Simulation summary

Compound	Space group	Theory	Result
NaZr<sub>2</sub>N<sub>3</sub>	Cm	r2SCAN	electronic permittivity 8.30; lowest optical vibration 73 cm⁻¹; highest vibration at Γ, with the longitudinal shift 659 cm⁻¹; largest principal refractive index 2.96; largest principal Born charge of Zr 8.36 e
ZnGeP<sub>2</sub>S<sub>6</sub>	R3	r2SCAN	electronic permittivity 6.66
Ba3Ga2Ge4O14	P321	r2SCAN	electronic permittivity 3.41; lowest optical vibration at Γ 87 cm⁻¹; highest vibration at Γ, with the longitudinal shift 835 cm⁻¹; mean frequency of the polar vibrations 166 cm⁻¹
SrMg2Se3	Cmc21	r2SCAN	electronic permittivity 4.11; lowest optical vibration at Γ 49 cm⁻¹; highest vibration at Γ, with the longitudinal shift 337 cm⁻¹; mean frequency of the polar vibrations 119 cm⁻¹
Hf(BO<sub>3</sub>)F	Pmma	HSE06	electronic permittivity 2.75; lowest optical vibration at Γ -31 cm⁻¹; highest vibration at Γ, with the longitudinal shift 1647 cm⁻¹
NaTe<sub>2</sub>O<sub>6</sub>	P1	r2SCAN	electronic permittivity 3.52; lowest optical vibration 49 cm⁻¹; highest vibration at Γ, with the longitudinal shift 778 cm⁻¹; frequency of Na in step with its own copies 165 cm⁻¹
AuPO3	C2221	r2SCAN	electronic permittivity 3.32
NaMoO<sub>3</sub>F	Pc	HSE06	electronic permittivity 3.01; lowest optical vibration at Γ -49 cm⁻¹; highest vibration at Γ, with the longitudinal shift 1025 cm⁻¹
KCa(CO3)F	P-6m2	r2SCAN	electronic permittivity 2.33; lowest optical vibration at Γ 122 cm⁻¹; highest vibration at Γ, with the longitudinal shift 1557 cm⁻¹; mean frequency of the polar vibrations 164 cm⁻¹
Y2(CN2)3	C2/m	r2SCAN	electronic permittivity 4.23
rubidium tribromide (RbBr<sub>3</sub>)	Cmcm	r2SCAN	electronic permittivity 3.95
AgPbMgF<sub>5</sub>	Pbcn	r2SCAN	electronic permittivity 3.09; lowest optical vibration at Γ 19 cm⁻¹; highest vibration at Γ, with the longitudinal shift 545 cm⁻¹; polar coupling factor 1/ε∞ − 1/ε0 0.282